Computed values

Within B3LYP-D4/C-PCM, the fourth intermediate in the aqueous cleavage of the Ge-Ge bond of Ge(OH)3-GeH3 (a cluster model of germanium) by water (helped by H3PO4) (3 further explicit waters, etchant at 1 mol/L, associative path; at this point: with the bond broken and a new group on the center) is found to have a d(Ge–Ge) for the bond to the leaving group of 4.857 Å.

Within r²SCAN + harmonic transition-state theory, P migration by the interstitial mechanism in TiC [Fm-3m] (at rest P takes a site of C and pushes that atom out) (remark: not checked against measurements; the lowest interstitial has a host atom off its site, which may take a high barrier to reach; in the undisturbed crystal it would dissolve less, bind to vacancies more strongly and perhaps move faster; a lower path may have been missed; most of the impurity would be trapped at vacancies, so a measured diffusivity would be lower; reaching this path from the most stable site may cost more) is found to have a log₁₀[D(100 °C)/(m² s⁻¹)] of -53.4, a log₁₀[D(400 °C)/(m² s⁻¹)] of -32.9, a log₁₀[D(800 °C)/(m² s⁻¹)] of -23.3, an activation energy for diffusion from the Arrhenius slope at 400 °C of 3.41 eV and a base-10 logarithm of the Arrhenius prefactor for diffusion in m²/s at 400 °C of -7.3.

Within B3LYP-D4/C-PCM, the second intermediate in the aqueous cleavage of the Si-O bond of SiF3-OSi(OH)3 (a cluster model of SiO2) by acid hydrolysis with H3O⁺ (1 further explicit water, etchant at 1 mol/L, associative path; at this point: adduct) is found to have a Si(central)–O(leaving) bond length of 2.040 Å.

A surface O atom (bonded to 3 Al, and to Ti of the adsorbate; 0.1 Å below the adsorbate-free surface's top heavy atom; one of 3 alike) beside intact adsorbed Ti(OMe)4 on bare α-Al2O3(0001) (coverage 0.73 per nm²) was studied in PBEsol ΔSCF on r²SCAN+rVV10 geometries (remark: its lab check passed, but had no case like this), where its O 1s binding energy (referenced to the vacuum level of the adsorbate-free surface, calibrated to one measured line) equals 535.95 eV and its O 1s binding energy shift relative to the substrate peak equals 0.49 eV.

The reaction B-O-H* + InMe3 → B-O-InMe2* + CH4 (next cycle's ligand exchange; following O-H* + BCl3 → O-BCl2* + HCl and then O-BCl2* + H2O → O-BCl(OH)* + HCl and then O-BCl(OH)* + H2O → O-B(OH)2* + HCl; the grafted B is bonded to one O of the surface) on α-cristobalite SiO2(101) with 4.9 single silanols per nm² (1.63 nm² cell) was studied in rev-vdW-DF2//r²SCAN+rVV10 (remark: r2SCAN+rVV10 missed its lab check on barriers), where its E(TS) − E(adsorbed reactants) equals 0.60 eV, its transition-state energy relative to the separated reactants equals -0.10 eV and its overall activation energy (maximum energy increase from any state to any later state, including desorption) equals 0.60 eV.

Within r²SCAN+rVV10, zb-ZnO:Na,Ga with Na on 4.17% and Ga on 4.17% of cation sites (cell and ions relaxed to zero stress, single Zn44Na2Ga2O48 SQS cell) is found to have an average Bader charge per Zn atom of 1.28 e, an average Bader charge per Ga atom of 1.90 e, an average Bader charge per Na atom of 0.85 e and an average Bader charge per O atom of -1.29 e.

N on Ge's site next to interstitial O in diamond-cubic Ge [Fd-3m] (at the measured lattice, charge +1, Cs symmetry, local vibrational mode: the 5th highest of 5) was studied in DFT (r2SCAN), where its harmonic wavenumber equals 368 cm⁻¹ and its harmonic wavenumber after ¹⁴N → ¹⁵N isotopic substitution at the defect N atom equals 357 cm⁻¹.

the reaction Co(CH2CHCH2)(CO)3* → Co(CO)3* + CH2CHCH2* on Co/Si-terminated CoSi(100) precovered with 2.6 N(CH3)2 per nm² (1.56 nm² cell) was studied in harmonic transition-state theory on optB88-vdW//rev-vdW-DF2 (remark: the same calculation in rev-vdW-DF2 missed its lab check on clean surfaces' barriers; the path may rise further; only an estimate, as no saddle converged; may be too fast, as any rise to the separated fragments isn't counted; further bonds break past the saddle), where its log10 of the reactive sticking probability at 300 °C, assuming no blocking by the layer equals 0.0.

a •Si≡SiO2 dangling-bond center close to the interface between SiO2 and (110)-oriented Si0.75Ge0.25 biaxially strained to Si (1.4 Å into the amorphous SiO2 from interface 1, total charge 0, reaction: Si-H + NH3 → Si-NH2 + H2) was studied in r²SCAN + harmonic transition-state theory (remark: one path at one site in one model; an end point may not be fully relaxed; more than one step, with one saddle converged; only H's modes are counted, with one too many at the saddle; no tunnelling; not checked against measurements), where its KIE (k_H/k_D) of the forward reaction at 125 °C equals 2.7, its KIE (k_H/k_D) of the forward reaction at 400 °C equals 1.6, its H/D KIE for the reverse step at 125 °C equals 1.2 and its H/D KIE for the reverse step at 400 °C equals 1.2.

Ba on Si's site in HfSiO4 [I41/amd] was studied in DFT (r2SCAN), where its r_min(Ba–O), charge state q = +3 equals 2.37 Å, its displacement of Ba from the lattice site in charge state +3 equals 0.89 Å, its r_min(Ba–O), charge state q = +2 equals 2.32 Å, its displacement of Ba from the lattice site in charge state +2 equals 0.81 Å, its r_min(Ba–O), charge state q = +1 equals 2.24 Å and its displacement of Ba from the lattice site in charge state +1 equals 0.79 Å.

A Cl atom (bonded to 3 Ta of the surface; one of 2 alike) of the adsorbed product of the step SiH2Cl* → SiH2* + Cl* (earlier: SiH2Cl2 dissociates at its bond to Cl) on Ta(110) (clean surface) (coverage 0.81 × 10¹⁴ cm⁻²) was studied in PBEsol ΔSCF on r²SCAN+rVV10 geometries (remark: its lab check passed, but had no case like this; the product may have lower forms), where its E_B(Cl 2p3/2) (E_F = 0, calibrated to one experimental line) equals 199.75 eV.

Within DFT (r2SCAN), an In atom (bonded to 6 O; 3.79 Å from the defect) at an O vacancy holding two H (charge +2; as one H on metal and a hydroxyl; the missing O was bonded to 3 Ga; nearest metals Ga at 2.0 Å, Ga at 2.1 Å, Ga at 2.3 Å, Ga at 2.8 Å and Ga at 3.1 Å) in amorphous InGaO_x (In/Ga = 1/2) (remark: such values missed their lab check, which had only other elements; a learned potential made the glass) is found to have a ¹¹⁵In NMR quadrupolar coupling parameter C_Q of -249 MHz and a quadrupole asymmetry parameter η of 0.60.

Within optB88-vdW//rev-vdW-DF2, the reaction Rh(EtCp)(chd)* → Rh(EtCp)* + chd* on Rh(100) (chd: 1,3-cyclohexadiene) (remark: the same calculation in rev-vdW-DF2 missed its lab check; the path may rise further; only an estimate, as no saddle converged) is found to have a transition-state energy relative to the adsorbed reactant of 0.15 eV and an energy of the activated complex relative to the reactant in the gas phase of -1.71 eV.

The band of the symmetric N-C stretch of CH3 bonded to N (one mode per cell) at the reacting site before the step NMe2* → NMe* + CH3* (earlier: NMe2 is adsorbed alone) on bare Mo(110) (1.1 nm² cell) was studied in rev-vdW-DF2 (remark: not checked against measurements), where its per-cell infrared absorption intensity for light polarized normal to the surface equals 7.8 km/mol.

Cl_i in a-In-Zn-O (In:Zn = 1:5) (average over sites, Fermi energy at the conduction band bottom, with respect to ½Cl2) was studied in HSE06 (relaxed in HSE06) (remark: a learned potential made the glass; not checked against measurements), where its formation energy in charge state -1 equals -0.66 eV.

Within DD-PBE0 on HSE06 geometries, a pair made of a manganese atom occupying a gallium lattice site and a scandium atom occupying a gallium lattice site in gallium nitride (charge -1, spin 5/2, about Cs symmetry, nucleus: Ga with 4 N at 1.90 to 1.96 Å, 3.19 Å from the atom with the most spin, mean of 2 alike) (remark: the isotropic part lacks core polarization) is found to have a ⁶⁹Ga isotropic hyperfine coupling of 9.58 MHz and a ⁶⁹Ga anisotropic hyperfine parameter b (A∥ = a + 2b) of 0.57 MHz.

An O atom (bonded to 2 In and 2 Zn; 3.54 Å from the defect) at an O vacancy (charge 0; the missing O was bonded to 1 In and 2 Zn; nearest metals Zn at 1.4 Å, Zn at 1.7 Å, In at 1.9 Å, Zn at 3.4 Å and Zn at 3.5 Å) in amorphous InZnO_x (In/Zn = 1/1) was studied in LAK on r²SCAN geometries (remark: such values missed their lab check; a learned potential made the glass), where its ¹⁷O quadrupole coupling constant (C_Q) equals 2.56 MHz.

a single O atom inserted into amorphous W64B20N16 (in one cell, at the most stable site, with nearby atoms W 2.17, W 2.19, W 2.19, W 2.21, N 2.46 Å away, without zero-point energy) was studied in PBEsol on rescaled r²SCAN geometries (remark: not checked against measurements; a learned potential made the glass), where its dissolution energy per atom from gaseous triplet O2 at the most stable site equals -2.85 eV.

Within DLPNO-CCSD(T)/CBS//B3LYP-D4 plus ωB97M-V/SMD solvation, the aqueous cleavage of the Si-C bond of SiF3-CH2OH (a cluster model of a low-k film, as made or after a plasma) by HF2⁻ (3 additional explicit H₂O, etchant at 1 mol L⁻¹, associative reaction path) (remark: this method missed its lab check) is found to have a ΔG_RC relative to isolated reactants (T = 25 °C) of 30.3 kJ/mol, a free energy of intermediate 1 (adduct) at 25 °C with respect to the separated reactants of -17.2 kJ/mol, a free energy of the Si–F bond-forming/H-transfer transition state TS2 at 25 °C relative to the reactants at infinite separation of 10.1 kJ/mol, a second-intermediate free energy referenced to the free reactants (adduct, 25 °C) of 2.2 kJ/mol, a Gibbs free energy of TS3 relative to separated reactants, Si-C cleavage with H transfer, at 25 °C of 95.6 kJ/mol and a Gibbs free energy of the product complex relative to the separated reactants at 25 °C of -129.9 kJ/mol.

An H atom (of a hydroxyl; nearest O at 0.993 and 1.68 Å; its O has Ga at 1.84 Å (which has 4 O), Ga at 1.92 Å (5 O)) at interstitial H (charge +1; as a hydroxyl; nearest metals Ga at 2.3 Å, Ga at 2.4 Å, Ga at 2.6 Å, Ga at 3.3 Å and Ga at 3.3 Å) in amorphous GaZnO_x (Ga/Zn = 2/1) was studied in LAK on r²SCAN geometries (remark: such values missed their lab check, which had only other elements; a learned potential made the glass), where its ²H quadrupolar coupling constant (C_Q) equals 0.208 MHz and its quadrupole asymmetry parameter η equals 0.14.

Within DFT (r2SCAN), migration of the helium interstitial in orthorhombic dinickel silicide [Pnma, #62] (at the highest-energy saddle point for 3D diffusion, He coordinated by 3 Ni and 1 Si) is found to have a lower vibrational energy ħω of He perpendicular to the migration path (host atoms fixed) of 65 meV and a vibrational quantum of He for the higher of two modes orthogonal to the reaction coordinate (rigid host) of 78 meV.

One Cl atom captured by the N monovacancy in tetragonal dititanium nitride [P4_2/mnm, #136] (Cl at a site neighboring 6 Ti) was studied in r²SCAN+rVV10 on rescaled r²SCAN geometries (remark: not checked against measurements; the lowest interstitial has a host atom off its site, which may take a high barrier to reach; in the undisturbed crystal it would dissolve less, bind to vacancies more strongly and perhaps move faster), where its vacancy trapping energy of interstitial chlorine neglecting zero-point energy (positive when trapping is favorable) equals 1.92 eV and its energy released when the vacancy captures an interstitial Cl atom (positive if exothermic, with r²SCAN zero-point correction) equals 1.92 eV.

An In atom (with a share of the trapped electrons; neighbours O at 2.18, 2.21 and 2.24 Å; nearest metal Ga at 2.66 Å; 1.88 Å from the defect) at an O vacancy holding one H (charge -1; as H on metal; the missing O was bonded to 1 In, 1 Ga and 1 Zn; nearest metals Ga at 1.6 Å, In at 1.9 Å, Zn at 1.9 Å, Ga at 3.2 Å and In at 3.5 Å) in amorphous InGaZnO4 (cooled at 3 K/ps) was studied in LAK ΔSCF on r²SCAN geometries (remark: not checked against measurements; a learned potential made the glass; metals trap two of the electrons, and in HSE06 such forms are almost never as stable as charge +1; includes a lasting rearrangement of the glass; without the cell's charged background, about 0.2 eV higher per unit of positive charge), where its indium 3d core-level binding energy minus its mean value in the film without defects equals -0.20 eV.

the transition structure for formation of ZrHF3 and SiHCl2F via gas-phase ligand exchange of ZrF4 with SiH2Cl2 (singlet pathway, elementary step 1 of 2) was studied in ωB97X-D3(BJ), where its length of the Zr–F bond that is cleaved in the reaction equals 2.21 Å, its Mayer bond order of the reaction's scissile Zr–F bond equals 0.31, its length of the Si–H bond that is cleaved in the reaction equals 1.60 Å, its Mayer bond order of the reaction's scissile Si–H bond equals 0.64, its d(Zr–H) for the bond formed by the reaction equals 2.09 Å and its Mayer bond order of the new Zr–H bond made by the reaction equals 0.30.